Calculated properties

[DFT-r2SCAN] tetragonal Ag2ZrF8 (space group I422, No. 97): net magnetic moment μ = 0.00 Bohr magnetons per atom
[r2SCAN+rVV10] cubic RbI2Cl (space group P213, No. 198): net magnetic moment μ = 0.00 Bohr magnetons per atom
[DFT-HSE06] KTlSe (space group F-43m): net magnetic moment μ = 0.00 Bohr magnetons per atom
[DFT-PBE] tetragonal Hf5Nb2Te4 (space group I4mm, No. 107): net magnetic moment μ = 0.00 Bohr magnetons per atom
[DFT-r2SCAN] LiBiP2O7 (space group C2): net magnetic moment μ = 0.00 Bohr magnetons per atom
[DFT-r2SCAN] RbNa2ScF6 (space group P63): net magnetic moment μ = 0.00 Bohr magnetons per atom
[DFT-PBE] Li3CoAl (space group P4mm): net magnetic moment μ = 0.00 Bohr magnetons per atom
[DFT-r2SCAN] La5Al8 (space group R3m): net magnetic moment μ = 0.00 Bohr magnetons per atom